First-principles data

compound & space group & system & method & mean outward NN displacement Δr around the defect [angstrom] & maximum displacement of a host atom from its unrelaxed position [angstrom] \\
\hline
GeSc$_2$Se$_2$Te$_2$ & R3m & neutral tellurium-site vacancy (V$_\text{Te}$) (next to 3 Ge), periodic cell with 28 atoms & rVV10 & -0.151 & 0.168 \\
Ga$_3$AsSb$_2$ & P3m1 & neutral gallium-site vacancy (V$_\text{Ga}$) (next to 4 Sb), periodic cell with 24 atoms & GGA-PBEsol & -0.374 & 0.401 \\
SnGe & P3m1 & neutral Ge vacancy (site 3 of 4), 32-atom cell & DFT-LDA & -0.401 & 0.752 \\
AlTaCSi & R3m & neutral tantalum-site vacancy (V$_\text{Ta}$), periodic cell with 28 atoms & r²SCAN & 0.043 & 0.571 \\
ScBi$_2$SbTe$_6$ & Cm & neutral tellurium-site vacancy (V$_\text{Te}$) (site 2 of 6), periodic cell with 30 atoms & PBE+D3(BJ) & -0.153 & 0.346 \\
Nb4CoP & P4/mcc & neutral Co vacancy, 24-atom cell & GGA-PBE & -0.021 & 0.068 \\
LiF & Fm-3m & neutral F vacancy, 54-atom cell & GGA-PBE & 0.045 & 0.045 \\
hafnium zirconium niobium nitride (Hf$_2$ZrNbN$_4$) & Cmmm & neutral niobium-site vacancy (V$_\text{Nb}$), periodic cell with 32 atoms & r²SCAN & 0.056 & 0.096 \\
ZrGa2-type TiAl$_2$ & - & neutral aluminum-site vacancy (V$_\text{Al}$) (site 1 of 3), periodic cell with 36 atoms & GGA-PBEsol & -0.020 & 0.084 \\
HfSnS$_2$Se$_2$ & P2/m & neutral sulfur-site vacancy (V$_\text{S}$), +0.5% biaxial strain in the (100) plane, 24-atom supercell & PBE+D3(BJ) & 0.361 & 0.418 \\
ordered Hf$_3$Zr$_{0.5}$Ti$_{0.5}$CN$_3$ & Pm & neutral carbon-on-nitrogen antisite defect (C$_\text{N}$) (site 1 of 6), periodic cell with 32 atoms & GGA-PBE & -0.016 & 0.021 \\
NbSi$_2$ (niobium disilicide) & P3$_2$12 & neutral niobium-on-silicon antisite defect (Nb$_\text{Si}$), periodic cell with 27 atoms & r²SCAN & 0.017 & 0.119 \\
Sn2GeSi & R3m & neutral Sn-on-Ge antisite, 28-atom cell & GGA-PBEsol & 0.130 & 0.131 \\
GeSb$_2$Se$_2$Te$_2$ & R3m & neutral tellurium-site vacancy (V$_\text{Te}$) (next to 3 Ge and 3 Sb), periodic cell with 28 atoms & rev-vdW-DF2 & -0.075 & 0.194 \\
WMoSeSTe2 & P3m1 & neutral S vacancy (next to 3 Mo), 36-atom cell & rev-vdW-DF2 & 0.235 & 0.382 \\
Nb-W-Al compound NbWAl$_6$ & P4/mmm & neutral niobium-site vacancy (V$_\text{Nb}$), periodic cell with 32 atoms & r²SCAN & -0.049 & 0.135 \\
ordered W$_{0.5}$Mo$_{0.5}$Se$_2$ & P$\bar{6}$m2 & neutral selenium-on-tungsten antisite defect (Se$_\text{W}$), periodic cell with 24 atoms & PBE+D3(BJ) & 0.079 & 0.152 \\
HgZnTe2 & P3m1 & neutral Hg-on-Te antisite (next to 3 Hg and 1 Zn), 36-atom cell & GGA-PBEsol & -0.059 & 1.083 \\
Sb$_6$SSe$_2$Te$_6$ & Cm & neutral antimony-on-tellurium antisite defect (Sb$_\text{Te}$) (site 1 of 4), periodic cell with 30 atoms & r²SCAN+D3(BJ) & -0.100 & 0.203 \\
HfSiC$_2$ & P3m1 & neutral carbon-site vacancy (V$_\text{C}$) (site 3 of 6), periodic cell with 36 atoms & GGA-PBEsol & 0.032 & 0.313 \\
Ti2Si3C5 & P3m1 & neutral Si vacancy (site 1 of 3), 30-atom cell & r²SCAN & 0.421 & 0.478 \\
Hf5Ga3 & P63/mcm & neutral Hf vacancy (8-fold site), 32-atom cell & GGA-PBEsol & -0.085 & 0.168 \\
CuCrS$_2$ (copper chromium disulfide) & R3m & neutral copper-on-chromium antisite defect (Cu$_\text{Cr}$), periodic cell with 28 atoms & GGA-PBEsol & 0.048 & 0.222 \\
ordered Mg$_{0.5}$Zn$_{0.5}$O & R$\bar{3}$m & neutral zinc-site vacancy (V$_\text{Zn}$), periodic cell with 28 atoms & GGA-PBEsol & 0.137 & 0.141 \\
ordered SrHf$_{0.5}$Ti$_{0.5}$O$_3$ & I4/m & neutral titanium-site vacancy (V$_\text{Ti}$), periodic cell with 40 atoms & GGA-PBEsol & 0.083 & 0.153 \\
Ta-Ga-Pb compound Ta$_6$GaPb & Pm$\bar{3}$ & neutral lead-site vacancy (V$_\text{Pb}$), periodic cell with 32 atoms & GGA-PBE & -0.123 & 0.134 \\
ordered Si$_{0.5}$Ge$_{0.5}$ & Cm & neutral germanium-site vacancy (V$_\text{Ge}$) (site 5 of 6), periodic cell with 36 atoms & GGA-PBEsol & -0.303 & 0.440 \\
2H-CuInO2 & P63/mmc & neutral In vacancy, 32-atom cell & GGA-PBE & 0.207 & 0.272 \\
NaS2 & I-42d & neutral Na vacancy (6-fold site), 24-atom cell & GGA-PBE & 0.103 & 0.384 \\
Ga$_6$PAs$_5$ & P3m1 & neutral arsenic-site vacancy (V$_\text{As}$) (site 5 of 5), periodic cell with 36 atoms & GGA-PBEsol & -0.335 & 0.414 \\
magnesium cadmium zinc oxide (Mg$_2$CdZn$_3$O$_6$) & P3m1 & neutral oxygen-site vacancy (V$_\text{O}$) (site 2 of 6), periodic cell with 48 atoms & GGA-PBEsol & -0.019 & 0.201 \\
WMoN2 & P3m1 & neutral Mo-on-W antisite (site 1 of 2), under -2% of biaxial strain in the (0001) plane, 32-atom cell & GGA-PBE & 0.011 & 0.013 \\